HSE06 predicts that antisite N on the Ga sublattice (N_{Ga}) in wurtzite gallium nitride (charge +3, spin 1/2, about Cs symmetry, nucleus: Ga with 4 N at 1.94 to 1.96 Å, 3.49 Å from the atom with the most spin) (remark: the isotropic part lacks core polarization) has a ⁶⁹Ga isotropic hyperfine coupling of -8.51 MHz and a ⁶⁹Ga anisotropic hyperfine parameter b (A∥ = a + 2b) of 0.49 MHz.